{"compound": "monoclinic As5PY6", "space_group": "C2/m, monoclinic", "system": "neutral As-site vacancy (V_As) (site 2 of 3), cell size N_atoms = 36", "method": "DFT (LDA)", "DOS near EF (about ±0.4 eV) [states/eV per atom]": 0.218}
{"compound": "HfV8W3", "space_group": "P3m1", "method": "TM", "DOS near EF (about ±0.4 eV) [states/eV per atom]": 0.704}
{"compound": "monoclinic copper", "space_group": "C2/m, monoclinic", "method": "hybrid DFT (HSE06)", "DOS near EF (about ±0.4 eV) [states/eV per atom]": 0.223}
{"compound": "rhombohedral C2N2TaZr3", "space_group": "R-3m, rhombohedral", "system": "neutral N-site vacancy (V_N), cell size N_atoms = 32", "method": "MGGAC", "DOS near EF (about ±0.4 eV) [states/eV per atom]": 0.282}
{"compound": "tetragonal Cu4Ge3SnSr2", "space_group": "P-4m2, tetragonal", "system": "neutral Sn-site vacancy (V_Sn), cell size N_atoms = 40", "method": "DFT (LDA)", "DOS near EF (about ±0.4 eV) [states/eV per atom]": 0.426}
{"compound": "β-molybdenum digermanide", "system": "Be-on-Ge substitution (Be_Ge), site fraction 1/18", "method": "DFT-PBEsol", "DOS near EF (about ±0.4 eV) [states/eV per atom]": 0.305}
{"compound": "Ti4Fe3Pd", "space_group": "P4/mmm", "system": "Ru substituting for Fe (site 1 of 3), 1 in 12", "method": "DFT-PBEsol", "DOS near EF (about ±0.4 eV) [states/eV per atom]": 0.886, "spin polarization near EF [%]": 10.03, "net magnetic moment of the simulation cell (spin only) [μB]": 1.373, "highest spin moment of any atom [μB]": 0.560}
{"compound": "tetragonal CrNbPt6", "space_group": "P4/mmm, tetragonal", "system": "Mo-on-Cr substitution (Mo_Cr), site fraction 1/4", "method": "hybrid DFT (HSE06)", "DOS near EF (about ±0.4 eV) [states/eV per atom]": 0.360, "spin polarization near EF [%]": 41.30, "net magnetic moment of the simulation cell (spin only) [μB]": 13.37, "highest spin moment of any atom [μB]": 3.771}
{"compound": "tetragonal Au2RuZr", "space_group": "P4/mmm, tetragonal", "method": "DFT-PBEsol", "remark": "doubtful", "DOS near EF (about ±0.4 eV) [states/eV per atom]": 0.231}
{"compound": "rhombohedral MnSe8Ti4", "space_group": "R-3m, rhombohedral", "system": "Sb-on-Se substitution (Sb_Se) (3-fold site), site fraction 1/16", "method": "DFT (LDA)", "DOS near EF (about ±0.4 eV) [states/eV per atom]": 0.554, "spin polarization near EF [%]": -0.70, "net magnetic moment of the simulation cell (spin only) [μB]": 8.894, "highest spin moment of any atom [μB]": 4.305}
{"compound": "C15 GdNi2", "system": "Y-on-Gd substitution (Y_Gd), site fraction 1/8", "method": "DFT (r2SCAN)", "DOS near EF (about ±0.4 eV) [states/eV per atom]": 0.605, "spin polarization near EF [%]": 16.23, "net magnetic moment of the simulation cell (spin only) [μB]": 49.96, "highest spin moment of any atom [μB]": 6.890}
{"compound": "Ta2Te3", "system": "neutral Te vacancy (site 3 of 3) in a sheet, 30-atom cell", "method": "MS-PBEl", "DOS near EF (about ±0.4 eV) [states/eV per atom]": 0.417}
{"compound": "rhombohedral C3SiTi8", "space_group": "R-3m, rhombohedral", "system": "Zr-on-Ti substitution (Zr_Ti) (3-fold site), site fraction 1/16", "method": "MS-B86bl", "DOS near EF (about ±0.4 eV) [states/eV per atom]": 0.662}
{"compound": "tetragonal uranium nitride chloride", "space_group": "P4/nmm, tetragonal", "system": "Se-on-Cl substitution (Se_Cl), doped with 6.25% selenium", "method": "DFT-PBEsol", "DOS near EF (about ±0.4 eV) [states/eV per atom]": 1.642, "spin polarization near EF [%]": 93.56, "net magnetic moment of the simulation cell (spin only) [μB]": 30.95, "highest spin moment of any atom [μB]": 1.544}
{"compound": "tetragonal HfMgZnZr", "space_group": "P4mm, tetragonal", "system": "W-on-Hf substitution (W_Hf), site fraction 1/8", "method": "hybrid DFT (HSE06)", "remark": "doubtful: the cell isn't fully relaxed", "DOS near EF (about ±0.4 eV) [states/eV per atom]": 0.535}
{"compound": "α-titanium", "system": "substitutional Ga (Ga_Ti), doped with 2.08% gallium", "method": "r2SCAN-L", "DOS near EF (about ±0.4 eV) [states/eV per atom]": 1.217}
{"compound": "tetragonal Al3CuNi2", "space_group": "P4/mmm, tetragonal", "system": "Au-on-Cu substitution (Au_Cu), site fraction 1/4", "method": "DFT (r2SCAN)", "DOS near EF (about ±0.4 eV) [states/eV per atom]": 0.293}
{"compound": "tetragonal Al4Au3PdY2", "space_group": "P-4m2, tetragonal", "system": "Pt-on-Pd substitution (Pt_Pd), site fraction 1/4", "method": "SOGGA11", "DOS near EF (about ±0.4 eV) [states/eV per atom]": 0.461}
{"compound": "trigonal In3Pt2", "space_group": "P-3m1, trigonal", "method": "DFT (r2SCAN)", "DOS near EF (about ±0.4 eV) [states/eV per atom]": 0.232}
{"compound": "YZrAs", "space_group": "I4/mmm", "method": "vdW-DF3-opt2", "DOS near EF (about ±0.4 eV) [states/eV per atom]": 0.843}
{"compound": "hexagonal magnesium diboride", "method": "OFR2", "DOS near EF (about ±0.4 eV) [states/eV per atom]": 0.230}
{"compound": "orthorhombic Hf3OZn", "space_group": "Cmcm, orthorhombic", "method": "hybrid DFT (HSE06)", "DOS near EF (about ±0.4 eV) [states/eV per atom]": 0.407}
{"compound": "tetragonal Bi8Rh3Y4", "space_group": "P-4m2, tetragonal", "system": "neutral Y on the Bi site (Y_Bi) (site 2 of 4), cell size N_atoms = 30", "method": "DFT (r2SCAN)", "remark": "doubtful", "DOS near EF (about ±0.4 eV) [states/eV per atom]": 0.653}
{"compound": "monoclinic IrNb4Pd3Si4", "space_group": "Pm, monoclinic", "system": "Al-on-Si substitution (Al_Si) (site 4 of 4), site fraction 1/8", "method": "DFT-PBEsol", "DOS near EF (about ±0.4 eV) [states/eV per atom]": 0.518}